First-principles data

crystal	symmetry	lab value	method	shear modulus [GPa]	Young's modulus [GPa]	Poisson ratio	density [g/cm³]	hydrostatic bulk modulus [GPa]	universal anisotropy index
Mg5Ag	P-62m	-	r2SCAN meta-GGA	31.7	77.8	0.23	3.08	47.6	0.09
AgOZr₃	Cmcm, no. 63	-	r2SCAN meta-GGA	63.6	166	0.31	7.50	142	0.07
MoRh5	P-62m	-	r2SCAN meta-GGA	128	335	0.31	12.1	291	0.24
galenobismutite (Bi₂PbS₄)	-	density = 7.04 g/cm³ (galenobismutite), bulk modulus = 51 GPa (galenobismutite, single crystal, third-order Birch-Murnaghan fit to 20.9 GPa, X-ray diffraction under pressure)	r²SCAN+rVV10	22.5	55.1	0.23	7.15	25.9	1.9